Formula, Symmetry, Functional, K0 [GPa]
Sc3Pd4Sn, P4/mmm, r2SCAN, 125
TbNi₄Cd, "F-43m, #216", r2SCAN, 146
Sc₂Ir₃Sn₂, "R3m, #160", r2SCAN, 164
MgNi₆As₃P, "P-6m2, #187", r2SCAN, 160
Ti₄FeZn₃, "P4/mmm, #123", r2SCAN, 122
Ta₂IrPd, "P4/mmm, #123", r2SCAN, 251
ScNbAl2, P4/mmm, r2SCAN, 113
ZrPt₅Al, "P4/mmm, #123", r2SCAN, 212